Simulation summary

Compound & Symmetry & Case & Theory & Remark & Result \\
\hline
orthorhombic aluminium monoselenide & Pnnm, No. 58 & - & PBEsol & without LO-TO splitting & highest-frequency Γ mode without LO–TO splitting 430 cm-1 \\
cubic intermetallic MgScIrNi & F4̄3m, No. 216 & - & SOGGA & without LO-TO splitting & highest-frequency Γ mode without LO–TO splitting 323 cm-1 \\
tetragonal lanthanum orthoantimonate & I4₁/a, No. 88 & - & r2SCAN & - & mean atomic volume 14.4 Å3/atom \\
Ta2Pb & I4/mmm & - & HSE06 & - & θD from the mean sound velocity 283.8 K \\
tetragonal CuZn₂GaTe₄ (copper zinc gallium telluride) & I4̄2m, No. 121 & +1.6% biaxial strain in the (100) plane, other dimensions held & MACE-MPA-0 (machine-learned potential) & - & E_strain 4.419 meV atom⁻¹; direction-averaged in-plane stress σip (positive for tension) 1.464 GPa \\
trigonal ScAlN₂ (scandium aluminum nitride) & P3m1, No. 156 & at 2.5 GPa & PBEsol & - & mean atomic volume 12.1 Å3/atom \\
hexagonal V₄C₂AsSe & P6̄m2, No. 187 & - & PBEsol+DMFT & - & largest long-lived d-shell local moment in the paramagnetic state 0.268 Bohr magnetons; maximum short-time (τ = 0) d-shell moment 1.819 Bohr magnetons; quasiparticle mass enhancement 1.276 \\
trigonal W₃MoS₅Se₃ & P3m1, No. 156 & - & GFN1-xTB (tight binding) & doubtful: it relaxed to a cell whose proportions differ from the given one's by over 8% & softest optical mode frequency at q = 0 (negative if unstable) 14.95 cm-1 \\
Li7TaO6 & R3 & - & PBEsol & - & softest optical mode frequency at q = 0 (negative if unstable) 181.5 cm-1; average high-frequency dielectric constant 3.481; orientationally averaged refractive index in the long-wavelength limit 1.866; birefringence n∥ − n⊥ relative to the optic axis 0.045 \\
HfTeH2 & R-3m & - & HSE06+D3(BJ) & - & mean atomic volume 13.6 Å3/atom \\
trigonal Cs₄Sn₃PbSb₄ (cesium tin lead antimonide) & P3m1, No. 156 & -0.8% biaxial strain in the (10-10) plane & r2SCAN & - & E_strain 0.592 meV atom⁻¹; direction-averaged in-plane stress σip (positive for tension) -0.280 GPa \\
HfCoNiSi2 & I-4m2 & - & r2SCAN & without LO-TO splitting & highest-frequency Γ mode without LO–TO splitting 520 cm-1 \\
rhombohedral GaAl₄N₅ (gallium aluminum nitride) & R3m, No. 160 & - & PET-OMat-S (machine-learned potential) & - & Voigt–Reuss–Hill shear modulus 120.6 GPa; Young's modulus (Voigt–Reuss–Hill average) 297.6 GPa; C11 380.8 GPa; C12 105.5 GPa; C13 72.33 GPa; C33 414.3 GPa \\
rhombohedral Ga₂Al₂BSb₅ & R3m, No. 160 & - & LDA & - & mean atomic volume 26.2 Å3/atom \\
monoclinic GaAl₂As₂Sb & Pm, No. 6 & - & HSE06 & - & calculated band gap 1.41 eV \\
enargite-type copper(I) tetrathiophosphate & - & +0.8% biaxial strain in the (001) plane & PBEsol & - & softest optical mode frequency at q = 0 (negative if unstable) 66.55 cm-1 \\
hexagonal vanadium disilicide & - & +2.4% uniaxial strain along [11-20], other dimensions held & CHGNet 0.3.0 (machine-learned potential) & without LO-TO splitting & highest-frequency Γ mode without LO–TO splitting 326 cm-1 \\
monoclinic Ga₂S₂Te & Cc, No. 9 & - & PBEsol & - & mean atomic volume 25.1 Å3/atom \\
trigonal SeAsPO₆F₂ & P3, No. 143 & - & r2SCAN+D3(BJ) & - & calculated band gap 3.32 eV \\
cubic intermetallic CdRhNiIn & F4̄3m, No. 216 & - & PBEsol+DMFT & - & largest long-lived d-shell local moment in the paramagnetic state 0.108 Bohr magnetons; maximum short-time (τ = 0) d-shell moment 1.090 Bohr magnetons; quasiparticle mass enhancement 1.316 \\
PbGe5Si2 & Pmm2 & - & LDA & doubtful: it includes the strain energy of another functional's geometry & E_f 0.12 eV atom⁻¹ \\
tetragonal TaSi (tantalum silicide) & I4₁/amd, No. 141 & on the lattice of TaAl & r2SCAN & - & in-plane ρλ product 8.702 10⁻¹⁶ Ω m²; out-of-plane (c-axis) ρλ product 9.520 10⁻¹⁶ Ω m² \\
rhombohedral GaAlB₃N₅ & R3m, No. 160 & - & HSE06 & - & C13 103.4 GPa; C33 781.3 GPa; C44 140.2 GPa; Poisson's ratio νH in the Hill approximation 0.244; Vickers hardness HV from an empirical formula 26.42 GPa; polycrystalline longitudinal elastic wave velocity vl 11.03 km/s \\
tetragonal LaYV₂O₈ (lanthanum yttrium vanadium oxide) & I4̄m2, No. 119 & - & PBEsol & - & mean atomic volume 14.0 Å3/atom \\
orthorhombic Sn₄SiGe₅ & Imm2, No. 44 & - & r2SCAN+rVV10 & - & mean atomic volume 26.9 Å3/atom \\
trigonal intermetallic WNbAl₁₀ & P312, No. 149 & - & WC & - & E_f -0.19 eV atom⁻¹ \\
tetragonal intermetallic PdNiGaAl & P4mm, No. 99 & - & r2SCAN & - & E_f -0.62 eV atom⁻¹ \\
LiLa2AuO2Te2 & P-4m2 & +0.75% biaxial strain in the (001) plane & HISS & - & mean atomic volume 21.8 Å3/atom \\
triclinic NaAlP₂Se₃S₃ & P1, No. 1 & - & HSE06+D3 & - & average distance between each S atom and its closest neighbour 2.031 Å \\
orthorhombic SnHfSi₂O₈ & Cmmm, No. 65 & - & r2SCAN & - & E_f -2.74 eV atom⁻¹ \\
monoclinic Mg₃CdO₂S₂ & C2, No. 5 & - & LDA & doubtful: it includes the strain energy of another functional's geometry & E_f -1.87 eV atom⁻¹ \\
tetragonal gallium sesquitelluride & I4₁md, No. 109 & +1.5% biaxial strain in the (001) plane, other dimensions held & r2SCAN & - & E_strain 3.086 meV atom⁻¹; direction-averaged in-plane stress σip (positive for tension) 0.892 GPa \\